First-principles data

LaTa2Fe3 in P4/mmm, tetragonal, (1 1 0) facet, 4.3 Å slab by AM05 -> net spin moment 0.45 μB/atom
Ba2PdZn4Ge3 in C222 by DFT-LDA -> near-Fermi-level density of states (DOS, window half-width ≈ 0.4 eV) 0.281 states/eV per atom
Al2S3 in C2/m, (100) surface, 7.4 Å film by HSE -> conduction band minimum below the vacuum level 4.20 eV
CsLiTlBi in R3m, rhombohedral, (11-20) facet, 9.8 Å slab by HSE12 (remark: doubtful: it includes the strain energy of another functional's geometry) -> surface energy 0.27 J m⁻²